Relaxed structures from a DFT study of Co(EtCp)2 adsorbed on Si-terminated CoSi2(111) precovered with 2.0 (EtCp) per nm²

They can include metastable forms and reference structures, such as a clean host or a free molecule. Learned potentials proposed many of the starting structures, and made any amorphous part.

A slab (C35Co49H45Si96, net moment 0.6 μB), relaxed in rev-vdW-DF2 with the first 72 atoms held:
225
Lattice="13.1029 0 0 -6.5515 11.3475 0 0 0 35" pbc="T T F"
Si 4.368 0 6
Si 10.919 0 6
Si 1.092 1.891 6
Si 7.643 1.891 6
Si -2.184 3.783 6
Si 4.368 3.783 6
Si 1.092 5.674 6
Si 7.643 5.674 6
Si -2.184 7.565 6
Si 4.368 7.565 6
Si -5.46 9.456 6
Si 1.092 9.456 6
Co 2.184 0 6.772
Co 8.735 0 6.772
Co -1.092 1.891 6.772
Co 5.46 1.891 6.772
Co 2.184 3.783 6.772
Co 8.735 3.783 6.772
Co -1.092 5.674 6.772
Co 5.459 5.674 6.772
Co -4.368 7.565 6.772
Co 2.184 7.565 6.772
Co -1.092 9.456 6.772
Co 5.459 9.456 6.772
Si 0 0 7.544
Si 6.551 0 7.544
Si 3.276 1.891 7.544
Si 9.827 1.891 7.544
Si 0 3.783 7.544
Si 6.551 3.783 7.544
Si -3.276 5.674 7.544
Si 3.276 5.674 7.544
Si 0 7.565 7.544
Si 6.551 7.565 7.544
Si -3.276 9.456 7.544
Si 3.276 9.456 7.544
Si 2.184 0 9.088
Si 8.735 0 9.088
Si -1.092 1.891 9.088
Si 5.46 1.891 9.088
Si 2.184 3.783 9.088
Si 8.735 3.783 9.088
Si -1.092 5.674 9.088
Si 5.459 5.674 9.088
Si -4.368 7.565 9.088
Si 2.184 7.565 9.088
Si -1.092 9.456 9.088
Si 5.459 9.456 9.088
Co 0 0 9.861
Co 6.551 0 9.861
Co 3.276 1.891 9.861
Co 9.827 1.891 9.861
Co 0 3.783 9.861
Co 6.551 3.783 9.861
Co -3.276 5.674 9.861
Co 3.276 5.674 9.861
Co 0 7.565 9.861
Co 6.551 7.565 9.861
Co -3.276 9.456 9.861
Co 3.276 9.456 9.861
Si 4.368 0 10.633
Si 10.919 0 10.633
Si 1.092 1.891 10.633
Si 7.643 1.891 10.633
Si -2.184 3.783 10.633
Si 4.368 3.783 10.633
Si 1.092 5.674 10.633
Si 7.643 5.674 10.633
Si -2.184 7.565 10.633
Si 4.368 7.565 10.633
Si -5.46 9.456 10.633
Si 1.092 9.456 10.633
Si 0.012 0.023 12.173
Si 6.553 0 12.174
Si 3.289 1.878 12.174
Si 9.852 1.88 12.179
Si 0.005 3.791 12.174
Si 6.527 3.779 12.177
Si -3.266 5.707 12.177
Si 3.293 5.695 12.181
Si 0.008 7.55 12.183
Si 6.551 7.569 12.172
Si -3.293 9.459 12.173
Si 3.258 9.469 12.184
Co 7.658 1.893 12.904
Co -2.183 3.803 12.906
Co 7.639 5.667 12.902
Co 1.108 1.925 12.968
Co 4.338 3.784 12.975
Co 1.118 5.653 12.955
Co -2.169 7.598 12.975
Co 4.382 7.604 12.951
Co 1.059 9.456 12.955
Co 7.613 9.458 12.964
Co -2.167 11.324 12.969
Co 4.392 11.332 12.977
Si 2.183 0.004 13.643
Si 8.741 0 13.683
Si -1.088 1.911 13.675
Si 5.47 1.888 13.668
Si 8.739 3.787 13.671
Si -1.085 5.685 13.69
Si 5.458 5.68 13.68
Si 2.187 7.571 13.702
Si 8.727 7.564 13.669
Si 2.195 3.785 13.806
Si -1.099 9.453 13.804
Si 5.46 9.472 13.804
Si 7.683 1.906 15.186
Si 10.893 3.816 15.189
Si 7.641 5.643 15.183
Si 4.388 7.619 15.246
Si 1.13 1.951 15.291
Si 4.332 3.753 15.305
Si 1.124 5.636 15.252
Si -2.19 7.618 15.307
Si 1.037 9.452 15.255
Si 7.58 9.477 15.286
Si -2.161 11.288 15.292
Si 4.418 11.336 15.309
Co 2.179 0.012 15.882
Co -1.096 1.933 15.943
Co 5.494 1.881 15.935
Co 8.712 7.552 15.936
Co 8.738 3.788 15.997
Co -1.085 5.717 15.983
Co 5.427 5.665 15.967
Co 2.184 7.569 16.003
Co 2.215 11.328 15.971
Co 2.175 3.777 16.322
Co -1.096 9.475 16.332
Co 5.476 9.451 16.314
Si 6.648 0.103 16.6
Si 9.83 1.901 16.627
Si -0.132 3.821 16.61
Si 6.556 3.784 16.619
Si -3.281 5.682 16.634
Si 3.292 5.738 16.642
Si 6.595 7.438 16.591
Si 3.221 9.441 16.648
Si 0.067 0.123 16.743
Si 3.343 1.774 16.735
Si 0.047 7.529 16.661
Si -3.417 9.475 16.729
C 2.078 3.082 18.275
C 6.134 9.696 18.27
C -1.647 9.937 18.284
C 2.598 4.446 18.42
C 4.703 9.437 18.435
C -0.752 8.795 18.464
H 6.884 8.945 18.539
H 1.051 2.825 18.559
H -1.34 10.952 18.56
C 3.174 2.135 18.682
H 1.907 5.247 18.716
H 4.37 8.426 18.694
C -3.03 9.492 18.673
C 6.385 11.12 18.684
H 0.29 8.976 18.758
H 6.013 1.839 19.035
H 8.377 7.172 19.014
H -1.343 2.349 19.082
C 3.917 4.303 19.069
C -1.563 7.746 19.111
C 4.151 10.627 19.105
H 0.758 0.004 19.231
H 2.902 1.222 19.23
C 4.244 2.986 19.233
H -3.684 10.203 19.195
C 11.661 0.243 19.256
H 4.568 5.144 19.305
C -2.861 8.148 19.252
H -1.183 6.755 19.359
H 3.099 10.743 19.364
H 9.352 1.839 19.598
H 6.826 4.135 19.597
C 5.498 2.425 19.823
H 9.942 5.372 19.784
C -4.005 7.379 19.831
C 11.5 1.6 19.858
H -0.102 4.747 20.138
H 2.547 7.093 20.151
C 10.105 1.897 20.401
C 6.464 3.461 20.391
C 9.488 6.069 20.508
H -4.544 8.033 20.544
H 5.222 1.686 20.602
H 5.004 7.263 20.583
H -0.844 1.726 20.655
H 10.057 2.912 20.822
H 7.343 2.971 20.834
H 8.607 5.572 20.939
H 2.947 8.647 20.864
H 2.347 3.971 20.991
C 0.148 4.423 21.149
C 2.909 7.563 21.084
H -0.031 7.896 21.142
H 9.819 1.185 21.191
H 5.987 4.079 21.169
H -2.887 6.252 21.315
C 4.315 7.072 21.418
C 1.442 3.995 21.596
H 4.323 5.99 21.616
C 0.484 7.601 22.055
C -0.77 4.307 22.243
H -1.825 4.559 22.223
C 1.901 7.357 22.175
H 4.718 7.59 22.302
H 3.999 2.926 22.377
Co 0.756 5.655 22.665
C 1.35 3.682 22.984
H 4.069 4.455 23.276
C -0.132 7.414 23.328
C 3.85 3.381 23.367
C -0.024 3.891 23.378
C 2.135 6.954 23.521
H -1.192 7.516 23.546
C 2.43 3.15 23.877
H 3.094 6.66 23.942
H 2.26 2.063 23.996
H 4.588 2.94 24.052
C 0.881 6.963 24.227
H -0.414 3.752 24.385
H 2.31 3.58 24.886
H 0.737 6.687 25.269

A slab (C35Co49H45Si96, net moment 0.3 μB), relaxed in rev-vdW-DF2 with the first 72 atoms held:
225
Lattice="13.1029 0 0 -6.5515 11.3475 0 0 0 35" pbc="T T F"
Si 4.368 0 6
Si 10.919 0 6
Si 1.092 1.891 6
Si 7.643 1.891 6
Si -2.184 3.783 6
Si 4.368 3.783 6
Si 1.092 5.674 6
Si 7.643 5.674 6
Si -2.184 7.565 6
Si 4.368 7.565 6
Si -5.46 9.456 6
Si 1.092 9.456 6
Co 2.184 0 6.772
Co 8.735 0 6.772
Co -1.092 1.891 6.772
Co 5.46 1.891 6.772
Co 2.184 3.783 6.772
Co 8.735 3.783 6.772
Co -1.092 5.674 6.772
Co 5.459 5.674 6.772
Co -4.368 7.565 6.772
Co 2.184 7.565 6.772
Co -1.092 9.456 6.772
Co 5.459 9.456 6.772
Si 0 0 7.544
Si 6.551 0 7.544
Si 3.276 1.891 7.544
Si 9.827 1.891 7.544
Si 0 3.783 7.544
Si 6.551 3.783 7.544
Si -3.276 5.674 7.544
Si 3.276 5.674 7.544
Si 0 7.565 7.544
Si 6.551 7.565 7.544
Si -3.276 9.456 7.544
Si 3.276 9.456 7.544
Si 2.184 0 9.088
Si 8.735 0 9.088
Si -1.092 1.891 9.088
Si 5.46 1.891 9.088
Si 2.184 3.783 9.088
Si 8.735 3.783 9.088
Si -1.092 5.674 9.088
Si 5.459 5.674 9.088
Si -4.368 7.565 9.088
Si 2.184 7.565 9.088
Si -1.092 9.456 9.088
Si 5.459 9.456 9.088
Co 0 0 9.861
Co 6.551 0 9.861
Co 3.276 1.891 9.861
Co 9.827 1.891 9.861
Co 0 3.783 9.861
Co 6.551 3.783 9.861
Co -3.276 5.674 9.861
Co 3.276 5.674 9.861
Co 0 7.565 9.861
Co 6.551 7.565 9.861
Co -3.276 9.456 9.861
Co 3.276 9.456 9.861
Si 4.368 0 10.633
Si 10.919 0 10.633
Si 1.092 1.891 10.633
Si 7.643 1.891 10.633
Si -2.184 3.783 10.633
Si 4.368 3.783 10.633
Si 1.092 5.674 10.633
Si 7.643 5.674 10.633
Si -2.184 7.565 10.633
Si 4.368 7.565 10.633
Si -5.46 9.456 10.633
Si 1.092 9.456 10.633
Si 3.272 1.882 12.171
Si 9.828 1.89 12.182
Si 0.02 3.778 12.188
Si 6.549 3.785 12.17
Si 3.272 5.675 12.183
Si 9.825 5.674 12.179
Si 0.008 7.567 12.173
Si 6.542 7.573 12.187
Si -3.278 9.457 12.183
Si 3.263 9.454 12.17
Si -6.543 11.345 12.175
Si -0.001 11.339 12.192
Co 4.364 0 12.946
Co 7.641 1.898 12.943
Co -2.173 3.784 12.92
Co 4.365 3.776 12.934
Co 7.642 5.681 12.945
Co -2.184 7.561 12.93
Co 4.353 7.572 12.945
Co 4.367 11.343 12.943
Co 1.101 1.884 12.975
Co 1.095 5.678 12.951
Co -5.459 9.455 12.956
Co 1.093 9.451 12.985
Si 8.731 0.003 13.674
Si -1.087 1.892 13.67
Si 5.457 1.891 13.691
Si 2.187 3.781 13.693
Si 8.739 3.788 13.677
Si -1.083 5.677 13.694
Si 5.457 5.676 13.666
Si -4.368 7.568 13.705
Si 2.183 7.564 13.746
Si -1.096 9.455 13.688
Si 5.454 9.458 13.69
Si -4.366 11.342 13.733
Si -2.173 3.8 15.222
Si 4.399 3.771 15.244
Si -2.178 7.538 15.221
Si 4.352 0.021 15.269
Si 10.911 0.011 15.256
Si 1.132 1.831 15.322
Si 7.63 1.937 15.273
Si 1.105 5.699 15.274
Si 7.643 5.673 15.275
Si 4.34 7.588 15.264
Si 1.127 9.404 15.336
Si 7.628 9.473 15.277
Co 8.722 0.032 15.946
Co -1.093 1.905 15.943
Co 5.456 5.692 15.936
Co 5.461 1.903 15.986
Co 2.193 3.774 15.974
Co 8.754 3.807 15.958
Co -1.073 5.677 16
Co -4.366 7.566 16.012
Co -1.094 9.448 15.964
Co 5.434 9.462 15.982
Co 2.224 7.512 16.146
Co -4.338 11.28 16.11
Si 6.539 0.004 16.615
Si 9.836 1.914 16.592
Si 0.006 3.775 16.616
Si 3.33 5.599 16.605
Si 6.543 7.568 16.626
Si -3.229 9.395 16.606
Si 13.039 0.014 16.732
Si -3.242 5.681 16.661
Si 3.299 1.93 16.776
Si 6.552 3.828 16.781
Si -0.055 7.571 16.772
Si 3.271 9.533 16.77
C 2.2 7.608 18.234
C -4.37 11.255 18.198
C 0.69 0.046 18.544
C 2.839 1.239 18.581
C 0.711 7.634 18.595
C 2.757 9.001 18.591
H 2.749 6.8 18.745
H -3.908 10.4 18.724
C 6.768 3.913 18.771
H 7.45 3.059 18.904
H 8.224 5.655 18.87
H -1.601 9.212 19.022
H 3.781 1.137 19.144
H 2.592 3.965 19.078
H 0.334 6.751 19.136
H 6.81 10.546 19.102
C 0.59 1.364 19.213
C 7.259 5.25 19.17
H 3.666 8.989 19.22
C 1.6 9.708 19.202
C 1.774 2.026 19.262
H 4.801 2.936 19.327
H 8.056 8.05 19.33
C 0.482 8.939 19.262
H 9.858 0.836 19.351
H 11.284 3.123 19.387
C 5.438 3.814 19.4
H 0.17 4.385 19.503
H -0.356 1.754 19.584
H 1.65 10.74 19.551
H 5.571 7.907 19.739
H 5.849 0.105 19.791
C 2.061 3.372 19.848
C -0.853 9.282 19.84
C 6.278 5.905 19.87
C 9.64 1.71 19.962
C 10.408 2.909 19.998
C 5.147 5.003 20.006
C 0.858 4.17 20.338
C 7.64 8.013 20.35
H -3.12 5.845 20.439
C 6.277 7.323 20.365
H 4.211 5.264 20.505
C -0.952 10.651 20.505
H -1.138 8.487 20.557
H 2.792 3.247 20.67
H 7.565 9.048 20.718
H 1.181 5.135 20.76
C 8.57 1.855 20.904
H -1.973 10.835 20.874
C 9.829 3.805 20.956
H 8.361 7.481 20.988
H 7.805 1.114 21.129
H 0.29 3.636 21.115
H -1.673 5.188 21.187
C -2.773 5.184 21.256
H 5.85 7.348 21.386
H -0.265 10.728 21.364
C 8.68 3.148 21.504
H 2.389 9.98 21.72
H 0.042 1.553 21.82
H 4.959 10.769 21.779
Co 10.351 2.003 21.873
H 8.011 3.553 22.259
C 11.39 0.297 22.413
C 12.253 1.432 22.43
C -3.229 5.747 22.6
H 8.777 5.816 22.653
H -2.826 6.758 22.753
H 3.456 9.092 22.83
C 2.544 9.705 22.773
H 1.699 9.07 23.074
C 10.308 0.53 23.328
C 11.714 2.383 23.355
H -2.889 5.114 23.434
H -0.973 3.364 23.575
H 8.238 0.136 23.681
C 2.643 10.933 23.677
C 10.523 1.825 23.913
H 9.864 2.308 24.631
H 2.799 10.607 24.722

A slab (C35Co49H45Si96, net moment 0.6 μB), relaxed in rev-vdW-DF2 with the first 72 atoms held:
225
Lattice="13.1029 0 0 -6.5515 11.3475 0 0 0 35" pbc="T T F"
Si 4.368 0 6
Si 10.919 0 6
Si 1.092 1.891 6
Si 7.643 1.891 6
Si -2.184 3.783 6
Si 4.368 3.783 6
Si 1.092 5.674 6
Si 7.643 5.674 6
Si -2.184 7.565 6
Si 4.368 7.565 6
Si -5.46 9.456 6
Si 1.092 9.456 6
Co 2.184 0 6.772
Co 8.735 0 6.772
Co -1.092 1.891 6.772
Co 5.46 1.891 6.772
Co 2.184 3.783 6.772
Co 8.735 3.783 6.772
Co -1.092 5.674 6.772
Co 5.459 5.674 6.772
Co -4.368 7.565 6.772
Co 2.184 7.565 6.772
Co -1.092 9.456 6.772
Co 5.459 9.456 6.772
Si 0 0 7.544
Si 6.551 0 7.544
Si 3.276 1.891 7.544
Si 9.827 1.891 7.544
Si 0 3.783 7.544
Si 6.551 3.783 7.544
Si -3.276 5.674 7.544
Si 3.276 5.674 7.544
Si 0 7.565 7.544
Si 6.551 7.565 7.544
Si -3.276 9.456 7.544
Si 3.276 9.456 7.544
Si 2.184 0 9.088
Si 8.735 0 9.088
Si -1.092 1.891 9.088
Si 5.46 1.891 9.088
Si 2.184 3.783 9.088
Si 8.735 3.783 9.088
Si -1.092 5.674 9.088
Si 5.459 5.674 9.088
Si -4.368 7.565 9.088
Si 2.184 7.565 9.088
Si -1.092 9.456 9.088
Si 5.459 9.456 9.088
Co 0 0 9.861
Co 6.551 0 9.861
Co 3.276 1.891 9.861
Co 9.827 1.891 9.861
Co 0 3.783 9.861
Co 6.551 3.783 9.861
Co -3.276 5.674 9.861
Co 3.276 5.674 9.861
Co 0 7.565 9.861
Co 6.551 7.565 9.861
Co -3.276 9.456 9.861
Co 3.276 9.456 9.861
Si 4.368 0 10.633
Si 10.919 0 10.633
Si 1.092 1.891 10.633
Si 7.643 1.891 10.633
Si -2.184 3.783 10.633
Si 4.368 3.783 10.633
Si 1.092 5.674 10.633
Si 7.643 5.674 10.633
Si -2.184 7.565 10.633
Si 4.368 7.565 10.633
Si -5.46 9.456 10.633
Si 1.092 9.456 10.633
Si 0.011 0.023 12.171
Si 6.555 -0.001 12.174
Si 3.291 1.88 12.172
Si 9.851 1.877 12.178
Si 0.007 3.792 12.174
Si 6.525 3.777 12.178
Si -3.27 5.704 12.176
Si 3.297 5.698 12.183
Si 0.01 7.55 12.184
Si 6.548 7.569 12.171
Si -3.295 9.458 12.172
Si 3.259 9.468 12.184
Co 7.658 1.891 12.905
Co -2.185 3.8 12.904
Co 7.635 5.666 12.904
Co 1.11 1.927 12.968
Co 4.338 3.785 12.978
Co 1.123 5.653 12.958
Co -2.171 7.596 12.97
Co 4.383 7.607 12.96
Co 1.061 9.454 12.956
Co 7.609 9.458 12.965
Co -2.165 11.325 12.963
Co 4.393 11.33 12.979
Si 2.185 0.003 13.63
Si 8.742 0 13.686
Si -1.087 1.91 13.671
Si 5.47 1.888 13.671
Si 8.738 3.786 13.672
Si -1.085 5.682 13.678
Si 5.456 5.68 13.688
Si 2.189 7.572 13.712
Si 8.725 7.562 13.665
Si 2.198 3.785 13.809
Si -1.099 9.451 13.798
Si 5.458 9.473 13.811
Si 7.684 1.904 15.188
Si 10.892 3.809 15.186
Si 7.634 5.638 15.187
Si 1.139 1.951 15.29
Si 4.334 3.754 15.312
Si 1.133 5.635 15.258
Si -2.198 7.612 15.296
Si 4.388 7.623 15.261
Si 1.04 9.454 15.255
Si 7.576 9.473 15.286
Si -2.15 11.291 15.282
Si 4.417 11.335 15.311
Co 2.194 0.007 15.864
Co -1.09 1.929 15.937
Co 5.497 1.881 15.94
Co 8.704 7.546 15.931
Co 8.737 3.784 15.998
Co -1.085 5.713 15.963
Co 5.426 5.665 15.978
Co 2.185 7.572 16.018
Co 2.217 11.328 15.975
Co 2.181 3.777 16.336
Co -1.107 9.468 16.312
Co 5.477 9.463 16.342
Si 6.65 0.101 16.603
Si 9.836 1.899 16.634
Si -0.126 3.822 16.597
Si 6.556 3.784 16.632
Si -3.279 5.679 16.619
Si 6.589 7.443 16.604
Si 0.041 7.527 16.637
Si 0.091 0.123 16.721
Si 3.348 1.77 16.731
Si 3.293 5.74 16.665
Si 3.22 9.449 16.668
Si -3.421 9.466 16.717
C 2.07 3.046 18.291
C 6.165 9.722 18.296
C -1.695 9.91 18.26
C -0.77 8.788 18.42
H 1.041 2.775 18.544
C 2.577 4.4 18.484
C 4.73 9.542 18.487
H -1.416 10.939 18.511
H 6.884 8.942 18.567
C 3.168 2.094 18.679
H 0.269 8.989 18.694
C -3.059 9.429 18.667
C 6.491 11.143 18.667
H 1.885 5.204 18.763
H 4.349 8.557 18.787
H -1.143 2.442 19.006
H 8.372 7.125 19.047
H 5.996 1.791 19.05
C 3.891 4.255 19.129
C -1.543 7.715 19.071
C 4.241 10.782 19.111
H 0.889 0.001 19.178
C 11.803 0.344 19.245
H 2.897 1.168 19.205
C -2.85 8.082 19.227
H -3.725 10.12 19.203
C 4.228 2.937 19.261
H -1.129 6.738 19.32
H 4.53 5.096 19.399
H 3.2 10.965 19.364
H 9.973 5.284 19.624
H 9.58 2.069 19.678
H 6.784 4.093 19.663
C 11.725 1.723 19.817
C 5.478 2.364 19.847
C -3.961 7.283 19.83
H 1.773 8.652 20.038
H 0.213 10.864 20.165
C 10.38 2.089 20.437
C 6.444 3.387 20.438
C 9.556 5.934 20.41
H 3.42 7.068 20.542
H 5.192 1.615 20.615
H -0.567 1.841 20.562
H -4.457 7.9 20.607
H 7.34 2.894 20.843
H 8.69 5.414 20.843
C 1.797 9.414 20.814
H 10.409 3.103 20.86
C 0.977 10.574 20.882
H 10.106 1.386 21.239
H 5.972 3.969 21.247
H -2.788 6.049 21.2
C 3.477 7.006 21.639
H -1.955 8.95 21.555
H 4.3 6.32 21.883
H -0.32 6.841 21.868
H 4.659 8.797 21.878
H 2.538 6.553 21.995
C 2.639 9.387 21.975
C 1.328 11.293 22.077
C 3.709 8.38 22.266
H 7.425 0.876 22.409
C -1.316 8.769 22.417
Co 0.642 9.415 22.543
C -0.452 7.653 22.578
C 2.365 10.575 22.736
H 4.508 0.078 22.791
H 3.84 8.29 23.357
C -1.151 9.648 23.55
H 2.838 10.845 23.678
C 0.279 7.845 23.799
C -1.919 10.919 23.764
H -2.942 10.648 24.088
H 1.045 7.182 24.194
C -0.19 9.046 24.421
H 6.272 0.808 24.5
C 5.246 0.529 24.783
H 4.652 1.449 24.857
H 0.181 9.464 25.354
H 5.286 0.076 25.785

A slab (C35Co49H45Si96, net moment 0.6 μB), relaxed in rev-vdW-DF2 with the first 72 atoms held:
225
Lattice="13.1029 0 0 -6.5515 11.3475 0 0 0 35" pbc="T T F"
Si 4.368 0 6
Si 10.919 0 6
Si 1.092 1.891 6
Si 7.643 1.891 6
Si -2.184 3.782 6
Si 4.368 3.782 6
Si 1.092 5.674 6
Si 7.643 5.674 6
Si -2.184 7.565 6
Si 4.368 7.565 6
Si -5.46 9.456 6
Si 1.092 9.456 6
Co 2.184 0 6.772
Co 8.735 0 6.772
Co -1.092 1.891 6.772
Co 5.46 1.891 6.772
Co 2.184 3.782 6.772
Co 8.735 3.782 6.772
Co -1.092 5.674 6.772
Co 5.46 5.674 6.772
Co -4.368 7.565 6.772
Co 2.184 7.565 6.772
Co -1.092 9.456 6.772
Co 5.46 9.456 6.772
Si 0 0 7.544
Si 6.552 0 7.544
Si 3.276 1.891 7.544
Si 9.827 1.891 7.544
Si 0 3.782 7.544
Si 6.552 3.782 7.544
Si -3.276 5.674 7.544
Si 3.276 5.674 7.544
Si 0 7.565 7.544
Si 6.552 7.565 7.544
Si -3.276 9.456 7.544
Si 3.276 9.456 7.544
Si 2.184 0 9.088
Si 8.735 0 9.088
Si -1.092 1.891 9.088
Si 5.46 1.891 9.088
Si 2.184 3.782 9.088
Si 8.735 3.782 9.088
Si -1.092 5.674 9.088
Si 5.46 5.674 9.088
Si -4.368 7.565 9.088
Si 2.184 7.565 9.088
Si -1.092 9.456 9.088
Si 5.46 9.456 9.088
Co 0 0 9.86
Co 6.552 0 9.86
Co 3.276 1.891 9.86
Co 9.827 1.891 9.86
Co 0 3.782 9.86
Co 6.552 3.782 9.86
Co -3.276 5.674 9.86
Co 3.276 5.674 9.86
Co 0 7.565 9.86
Co 6.552 7.565 9.86
Co -3.276 9.456 9.86
Co 3.276 9.456 9.86
Si 4.368 0 10.633
Si 10.919 0 10.633
Si 1.092 1.891 10.633
Si 7.643 1.891 10.633
Si -2.184 3.782 10.633
Si 4.368 3.782 10.633
Si 1.092 5.674 10.633
Si 7.643 5.674 10.633
Si -2.184 7.565 10.633
Si 4.368 7.565 10.633
Si -5.46 9.456 10.633
Si 1.092 9.456 10.633
Si 0.012 0.022 12.173
Si 6.553 -0.001 12.174
Si 3.289 1.877 12.174
Si 9.852 1.879 12.179
Si 0.005 3.791 12.173
Si 6.527 3.778 12.177
Si -3.265 5.706 12.177
Si 3.293 5.694 12.181
Si 0.008 7.549 12.183
Si 6.551 7.569 12.172
Si -3.293 9.458 12.173
Si 3.258 9.468 12.184
Co 7.659 1.892 12.904
Co -2.183 3.802 12.907
Co 7.639 5.666 12.902
Co 1.108 1.925 12.968
Co 4.338 3.783 12.975
Co 1.118 5.652 12.955
Co -2.169 7.597 12.976
Co 4.382 7.603 12.952
Co 1.059 9.455 12.956
Co 7.613 9.458 12.964
Co -2.167 11.323 12.97
Co 4.392 11.331 12.978
Si 2.183 0.003 13.644
Si 8.741 -0.001 13.684
Si -1.088 1.91 13.675
Si 5.47 1.887 13.668
Si 8.739 3.786 13.671
Si -1.085 5.684 13.691
Si 5.458 5.679 13.679
Si 2.187 7.57 13.702
Si 8.728 7.564 13.669
Si 2.196 3.784 13.806
Si -1.099 9.452 13.805
Si 5.46 9.471 13.804
Si 7.684 1.905 15.186
Si 10.893 3.814 15.189
Si 7.641 5.641 15.183
Si 4.388 7.617 15.246
Si 1.13 1.949 15.291
Si 4.332 3.751 15.305
Si 1.124 5.634 15.253
Si -2.189 7.616 15.307
Si 1.038 9.45 15.256
Si 7.58 9.475 15.286
Si -2.161 11.286 15.292
Si 4.418 11.334 15.31
Co 2.178 0.01 15.883
Co -1.096 1.931 15.943
Co 5.494 1.879 15.934
Co 8.713 7.551 15.937
Co 8.738 3.786 15.997
Co -1.085 5.715 15.983
Co 5.428 5.663 15.966
Co 2.184 7.567 16.004
Co 2.216 11.326 15.971
Co 2.176 3.775 16.322
Co 5.476 9.448 16.315
Co -1.096 9.473 16.333
Si 6.649 0.101 16.6
Si 9.831 1.899 16.628
Si -0.132 3.819 16.611
Si 6.556 3.782 16.619
Si 3.292 5.736 16.643
Si 9.822 5.68 16.634
Si 6.595 7.436 16.591
Si 3.221 9.439 16.648
Si 0.066 0.12 16.744
Si 3.344 1.772 16.734
Si 0.048 7.527 16.661
Si -3.417 9.474 16.73
C 2.08 3.08 18.273
C 6.135 9.691 18.271
C -1.647 9.937 18.286
C 2.602 4.444 18.418
C 4.706 9.428 18.437
C -0.752 8.795 18.468
H 6.888 8.942 18.537
H 1.054 2.824 18.561
H -1.34 10.952 18.558
C 3.176 2.133 18.681
H 1.912 5.246 18.717
H 4.374 8.415 18.693
C -3.03 9.491 18.674
C 6.382 11.115 18.685
H 0.291 8.976 18.759
H 6.018 1.839 19.03
H 8.379 7.17 19.016
H -1.35 2.341 19.087
C 3.921 4.3 19.067
C -1.561 7.747 19.115
C 4.151 10.615 19.108
H 0.754 0.002 19.233
H 2.904 1.22 19.229
C 4.247 2.983 19.231
H -3.683 10.203 19.196
C 11.657 0.234 19.258
H 4.573 5.14 19.303
C -2.861 8.149 19.255
H -1.182 6.756 19.364
H 3.098 10.728 19.369
H 9.344 1.822 19.595
H 6.827 4.133 19.604
C 5.501 2.421 19.821
H 9.943 5.373 19.793
C -4.004 7.38 19.834
C 11.492 1.591 19.861
H -0.105 4.74 20.126
H 2.552 7.08 20.173
C 10.095 1.884 20.399
C 6.465 3.455 20.395
C 9.488 6.072 20.514
H -4.546 8.035 20.544
H 5.225 1.677 20.595
H 5.009 7.232 20.613
H -0.856 1.717 20.66
H 10.042 2.899 20.819
H 7.343 2.964 20.837
H 8.606 5.576 20.945
H 2.958 8.622 20.908
H 2.336 3.939 20.977
C 0.14 4.403 21.134
C 2.914 7.536 21.113
H 9.809 1.171 21.19
H 5.985 4.069 21.174
H -0.026 7.874 21.165
H -2.889 6.256 21.322
C 4.316 7.032 21.444
C 1.43 3.962 21.58
H 4.317 5.948 21.627
C 0.486 7.567 22.076
C -0.782 4.281 22.224
H -1.836 4.54 22.203
C 1.901 7.32 22.198
H 4.719 7.536 22.337
H 3.974 2.869 22.352
Co 0.749 5.614 22.666
C 1.331 3.635 22.964
C 3.828 3.312 23.348
H 4.054 4.385 23.271
C -0.135 7.367 23.345
C -0.043 3.844 23.356
C 2.129 6.898 23.54
H -1.196 7.469 23.561
C 2.406 3.084 23.853
H 2.227 1.997 23.957
H 4.562 2.856 24.027
H 3.085 6.595 23.961
C 0.873 6.905 24.243
H -0.437 3.694 24.359
H 2.286 3.502 24.867
H 0.725 6.618 25.281
